Calculated properties

amorphous ternary oxide containing gallium and zinc in a mole ratio of 5 to 1, O atom (neighbours Ga at 1.94 Å (which has 3 O), Zn at 2.01 Å (4 O), Ga at 2.03 Å (4 O), Ga at 2.05 Å (5 O); 2.3 Å from the defect) at an O vacancy (charge 0; the missing O was bonded to 3 Ga; nearest metals Ga at 1.5 Å, Ga at 1.6 Å, Ga at 2.1 Å, Ga at 3.6 Å and Ga at 3.7 Å) / LAK ΔSCF on r2SCAN geometries (remark: not checked against measurements; a learned potential made the glass) / O 1s core-level shift (CLS) from the mean O binding energy in the pristine film: -0.11 eV
pre-reactive complex for the oxidative addition reaction Rh(CH$_2$CHCH$_2$)(CO) + SiHCl$_3$ → RhH(CH$_2$CHCH$_2$)(SiCl$_3$)(CO) in the gas phase, S = 0 / PBE0-D3(BJ)//ωB97X-D3(BJ) (remark: not checked against measurements) / relative enthalpy at 298 K (vs. separated reactants): -106.9 kJ/mol
B$_2$Zr (P6/mmm), $\mathrm{In_{Zr}}$, element-rich limits at μ$_i$ = μ$_i$(pure element) or where a vacancy formation energy reaches zero, other compounds neglected / PBEsol on r2SCAN geometries (remark: not checked against measurements; may not be converged with the cell's size) / heat of solution of bulk indium at the Zr-rich limit: 5.72 eV / heat of solution of bulk indium at the B-rich limit: 2.48 eV
amorphous Al2O3 with 7.2 OH per nm², N atom (in a molecule with no bond to the surface; bonded to 2 C and Si; accepting an H bond from O) of intact adsorbed SiMe3(NEt2), coverage 0.90 per nm² / r2SCAN ΔSCF on r2SCAN+rVV10 geometries (remark: not checked against measurements; one small patch, and a learned potential made the glass; the surface is metastable, as it has a lower form) / core-level N 1s binding-energy shift (relative to N bonded to 2 C and Si in gaseous SiMe3(NEt2)): 0.20 eV / initial-state part of the N 1s shift (relative to N bonded to 2 C and Si in gaseous SiMe3(NEt2)): 1.06 eV / final-state (screening) part of the N 1s shift (relative to N bonded to 2 C and Si in gaseous SiMe3(NEt2)): -0.86 eV
step HCOOH* → HCO* + OH* on the (111) surface of rhodium precovered with 1.9 (Cp) per nm², supercell area of 1.57 nm² / harmonic transition-state theory on rev-vdW-DF2 (remark: this method missed its lab check on clean surfaces' barriers; an adsorbed state may be short-lived) / log10(k$_1$/s⁻¹), forward step, T = 200 °C: 8.9 / log10(k$_1$/s⁻¹), forward step, T = 300 °C: 9.4 / log10(k$_1$/s⁻¹), forward step, T = 400 °C: 9.8
pristine Mo(100) after an uptake of 20.2 F atoms nm⁻², recoil ejection of F from the surface, outermost F atom with 1 F-Mo bond to the surface, 6.081 eV recoil along the outward surface normal, 0.79 nm² cell, 0 K, single trajectory / r2SCAN molecular dynamics / PE gain (t = 7.1 fs): 1.18 eV / PE gain (t = 15.41 fs): 2.66 eV / PE gain (t = 25.5 fs): 3.59 eV / PE gain (t = 37.41 fs): 4.11 eV / PE gain (t = 50.8 fs): 4.28 eV
near-interfacial V_O defect with one H atom added, a-HfO$_2$ on a-InGaZnO$_4$, z = 6.3 Å into amorphous InGaZnO$_4$, with z = 0 at interface 1 / HSE06 (remark: one site in one model; the passivant doesn't stay bonded at the defect; its depth differs with its charge; not checked against measurements) / hydrogen binding energy (positive when bound, relative to the free atom) for a charge-conserving reaction at q = +1: 3.92 eV
second intermediate along the reaction coordinate for Si–Ge cleavage by NH$_2$O⁻ in water (SiGe modeled as a SiH$_3$-GeH$_3$ cluster), 3 further explicit waters, etchant at 1 mol/L, associative path; at this point: with the bond broken and a new group on the center / ωB97M-V/SMD//B3LYP-D4 / intrinsic atomic orbital (IAO) charge on the Si center: 0.99 e / IAO charge on the leaving Ge: -0.39 e / Wiberg bond order of the new Si–O bond: 0.68
CH$_3$OH* on Al-terminated D0₂₃ (tI16) ZrAl$_3$(110) / rev-vdW-DF2 / zero-point energy change on adsorption (ΔZPE): 0.05 eV / net charge of the adsorbed species by Bader analysis: -0.14 e / adsorption-induced work function change at a coverage of one adsorbate per 1.47 nm²: -0.47 eV / top harmonic vibrational frequency of the adsorbed species: 3377 cm-1
clean β-Si$_3$N$_4$(0001) surface, surface N atom (bonded to 2 Si, and to Cl of the adsorbate; 0.3 Å below the adsorbate-free surface's top heavy atom) beside reacted ClF3 (split into Cl (on N) and 3 × F (on Si)), θ = 0.67 nm⁻² / r2SCAN ΔSCF on r2SCAN+rVV10 geometries (remark: its lab check passed, but had no case like this; the surface is metastable, as it has a lower form; other products may be lower) / N 1s core ionization energy (relative to the vacuum level of the surface with no adsorbate, calibrated using one experimental peak): 404.43 eV / E$_B$(N 1s) − E$_B$(substrate N 1s): 1.79 eV / ΔBE_initial(N 1s) vs. substrate peak: 1.75 eV / final-state component of the N 1s CLS (referenced to the substrate line): 0.04 eV
interstitial O near the interface of amorphous ZrO2 on amorphous Al2O3, 5.1 Å into the amorphous Al2O3 from interface 2, bonded to 2 O at charge +2, bonded to 3 Al at charge -2 / HISS (remark: one site in one model; the defect moves or rebonds away from this site; its depth differs with its charge; the same calculation in HSE06 missed its lab check) / ε(+2/0) − E$_{VBM}$, a-ZrO$_2$: 1.56 eV
SiO$_2$/Si$_{0.75}$Ge$_{0.25}$(110) strained to Si, O vacancy (charge 0; 3.4 Å into the amorphous SiO2 from the interface; nearest its centre are Si at 1.2 Å, Si at 1.2 Å and O at 2.3 Å) in a stack / PBEsol on HSE06 geometries (remark: atoms' shifts narrowly missed their lab check; one small model of the interface) / defect-induced initial-state Si 2p binding-energy shift averaged over 2 atoms 1.2 Å from the defect center: -0.11 eV / initial-state ΔBE(O 1s) due to the defect (single atom, lower ΔBE of 2 site types 2.3 Å from defect center): 0.02 eV / defect-induced O 1s core-level binding energy shift (initial-state approximation, mean of 2 atoms at 2.3 Å from the defect centre, higher-valued of 2 groups there): 0.11 eV / defect-induced O 1s core-level binding energy shift (initial-state approximation, mean of 2 atoms at 2.4 Å from the defect centre, lower-valued of 2 groups there): 0.03 eV / defect-induced ΔE$_B$(O 1s) (initial state, one atom 2.4 Å from the defect center, higher of 2 distinct values there): 0.08 eV / defect-induced initial-state Si 2p binding-energy shift averaged over 2 atoms 3.4 Å from the defect center: -0.04 eV
amorphous ternary oxide containing indium and gallium in a mole ratio of 3 to 1, In atom (bonded to 5 O at 2.09 to 2.20 Å), sample 8, generated by quenching, no defect introduced / HSE06 on r2SCAN geometries (remark: such values missed their lab check, which had only other elements; a learned potential made the glass) / ¹¹⁵In quadrupole coupling C_Q (eQV_zz/h): -172 MHz
reactant complex of the gas-phase protolysis Ti(NH2)CpCl2 + NH3 → Ti(NH2)2CpCl + HCl, S = 0 / ωB97X-D3(BJ) / d(Ti–Cl) for the bond broken by the reaction: 2.37 Å / Ti–Cl Mayer BO (bond cleaved in the reaction): 0.96 / d(H–N) for the bond broken by the reaction: 1.01 Å / H–N Mayer BO (bond cleaved in the reaction): 0.95 / d(Ti–N) for the bond formed by the reaction: 2.23 Å / MBO(Ti–N) for the bond formed during the reaction: 0.50
W substitutional for Si at the C11b MoSi$_2$ (211) twin boundary, A = 0.85 nm² per solute / r2SCAN (remark: not checked against measurements) / free-surface minus interface segregation energy per solute atom (Rice-Wang, negative = embrittling), with the solute at its as-cleaved surface site: 0.90 eV / segregation-induced change in ideal work of fracture per unit area, solute staying at its as-cleaved site: 0.17 J m-2 / ΔE$_{seg}$,surf vs substitutional site in bulk MoSi$_2$, as-cleaved solute position, negative if bound: -2.02 eV
amorphous Ga-Zn oxide (Ga:Zn = 1:5), Zn atom (bonded to 4 O at 1.87 to 2.38 Å), defect-free, quenched sample 7 / HSE06 on r2SCAN geometries (remark: such values missed their lab check; a learned potential made the glass) / ⁶⁷Zn quadrupolar coupling constant C_Q: 43.1 MHz
Hf$_{0.5}$Zr$_{0.5}$O$_2$ in the tetragonal P42/nmc structure with Ba replacing 6.25% of the cations, charge-balanced by vacancies on 3.12% of the O sites, in-plane lattice fixed to the polar phase's (001) plane at 0% biaxial strain, most stable orientation of this phase, one Hf$_{15}$Zr$_{15}$Ba$_2$O$_{62}$ special quasirandom structure / r2SCAN+rVV10 (remark: the tetragonal cell is distorted, and is tetragonal only on average) / volume/cation: 34.16 Å³ / mean biaxial stress (tension positive): -0.9 GPa
zinc-blende InP (F-43m), $\mathrm{Ga_{P}}$, charge -1, spin 1/2, about C1 symmetry, nucleus: Ga with 4 In at 2.52 to 2.68 Å, part of the defect and with the most spin / r2SCAN on HSE06 geometries / net unpaired spin inside the atomic Voronoi polyhedron: 0.293 electrons
diamond-cubic Ge, $\mathrm{I_{Ge}}$, q = +1 / HSE06 (remark: rough, as its electronic state depends on the k-points; the force constants are rough) / I–Ge stretching force constant for the 4 nearest Ge neighbors: 1.4 eV/Å²
cubic AsB, $\mathrm{K_{i}}$, Δμ$_i$ = 0 for all elements, relative to the elemental phases / HSE06 (remark: a lower state may be missing; not checked against measurements) / formation energy (E$_F$ = E$_g$/2): 9.38 eV / ground-state defect charge for E$_F$ − E$_V$ = E$_g$/2: 1 e / formation energy at the VBM for charge state +1: 8.47 eV
InF$_3$(01-12), ligand transfer F* + AlCl2(CH3) → Cl* + AlFCl(CH3), which hands Cl to a top In atom (originally bonded to 6 F), 1.17 nm² supercell / ωB97M-V//r2SCAN+rVV10 (remark: not checked against measurements; the path is probably at a poor site) / overall reaction energy, separated reactants to separated products: -0.57 eV / energy of the adsorbed product state with respect to the separated reactants: -2.00 eV / E$_{des}$(product): 1.43 eV
vacant O site near the interface of the HfO$_2$/SiO$_2$ stack on the (001) face of Si, a-HfO$_2$ region, 3.6 Å from interface 3 (second interface of SiO$_2$ with HfO$_2$), 3-fold coordinated to Hf / TASK (remark: one site in one model; shallow levels aren't counted; a lower structure may be missing) / equilibrium charge state at E$_F$ = E$_{VBM}$ of Si: 2 e / q at E$_F$ = E$_{CBM}$ of Si: 0.00 e
[Cu(NH$_2$OH)$_3$(H$_2$O)$_3$]²⁺(aq), octahedral, doublet, ligand bound by 1 O on N and 2 amine N, protonated at O on N ×2 and amine N; ligand, in any protonation state: hydroxylamine / B3LYP-D4/C-PCM with no outer waters / largest harmonic wavenumber: 3841 cm-1
wz-ZnO with a cation-site Be concentration of 8.33%, biaxially strained (+2%) (0001) film, single Zn$_{44}$Be$_4$O$_{48}$ SQS, coherent polarization reversal through the layered hexagonal phase / r2SCAN (remark: not checked against measurements) / barrier height for polarization switching: 162.8 meV per formula unit / energy of the switched state relative to the initial state, with the dopant sites unchanged: 0.0 meV per formula unit / P$_{sp}$ (half the switching charge along c): 79.2 μC/cm2